Simulation summary

- adlayer of COD on Rh(111), 1.01 nm² cell, cod: 1,5-cyclooctadiene: RPBE//rev-vdW-DF2 (remark: not checked against measurements; a forced packing, past saturation) adsorption energy per adsorbate averaged over the adlayer, 4.0 per square nanometre, negative if bound 1.22 eV
- adsorbed layer of 1,3-C6H8 on Ru(10$\bar{1}$5), 1.69 nm² cell, chd: 1,3-cyclohexadiene: RPBE//rev-vdW-DF2 (remark: not checked against measurements; a forced packing, past saturation) adsorption energy per adsorbate averaged over the adlayer, 3.5 per square nanometre, negative if bound 0.08 eV
- tetragonal MoSi$_{2}$(112) slab with Si termination and a CO adsorbate layer, supercell area of 1.24 nm²: rev-vdW-DF2 (remark: not checked against measurements; at best metastable in rev-vdW-DF2; lies above a mixture of thinner and denser layers in rev-vdW-DF2) adsorption energy per adsorbate averaged over the adlayer, 12.9 per square nanometre, negative if bound -0.41 eV